Al-Ir compound Al3Ir (space group P6_3/mmc, no. 194), Al_Ir-V_Ir pair by r2SCAN (remark: not checked against measurements; its lowest form is Al vacancy plus 2 × Al on Ir's site; a lower path may exist; may depend on the cell's size; may not be converged with the cell's size; the crystal distorts easily, so it may depend on the cell; an unusually large prefactor, for which the harmonic approximation is untested) -> harmonic TST attempt frequency (Vineyard) for hops along c 530000 THz